Simulation summary

- ring opening of adsorbed cyclo[CCHCHCHCH] to adsorbed CHCHCHCCH on the Si-terminated (011) surface of IrSi (lattice parameters b < a < c): r2SCAN+rVV10//rev-vdW-DF2 (remark: not checked against measurements) ΔE of reaction with adsorbates at infinite separation 0.17 eV